DFT results

rev-vdW-DF2 gives the band of the Si-Cl stretch of Cl bonded to Si (mixed with the motion of the slab's own bonds; one mode per cell) at the reacting site after the step SiMe3Cl → SiMe3* + Cl* on clean (100) face of silicon with p(2×2)-ordered buckled dimers (cell area 1.2 nm²) (remark: the product may have lower forms) a harmonic wavenumber of 487 cm-1. r2SCAN+rVV10 gives the band of the rock of SiH2 bonded to two Ge (2 modes per cell) at the reacting site before the step H* + H* → H2(g) (with both atoms from the first of two neighbouring top atoms that aren't dimerised (SiH-H and SiH-H); each site atom also has an outer H) on H-covered Ge(001)-2×1, with its top layer of Si (2.6 nm² cell) a harmonic wavenumber (intensity-weighted mean) of 367 cm-1 and a harmonic wavenumber with D in place of H of 292 cm-1. rev-vdW-DF2 gives the band of the antisymmetric C-H stretch of CH3 bonded to C (2 modes per cell) at the reacting site after the step O-H* + Si(nPr)(OMe)3 → O-Si(nPr)(OMe)2* + MeOH on SiO2 (amorphous, surface OH: 4.1 nm⁻²) (cell area 1.5 nm²) (remark: such values missed their lab check in r2SCAN+rVV10; one small patch, and a learned potential made the glass; the product may have lower forms) a harmonic wavenumber (intensity-weighted mean) of 3006 cm-1. r2SCAN+rVV10 predicts that a gain peak (mostly the symmetric N-H stretch of weakly hydrogen-bonded NH2 bonded to Si) in the infrared difference spectrum (after less before, reacting groups only, field normal to the surface, 20 cm-1 line width) of the step N-H* + SiMe2(NMe2)2 → N-SiMe(NMe2)2* + CH4 on β-Si3N4(0001) surface terminated with 6.0 NH2 and 6.0 NH per nm² (cell area 1.5 nm²) (remark: such values missed their lab check in r2SCAN+rVV10; the product may have lower forms) has a harmonic wavenumber of 3467 cm-1.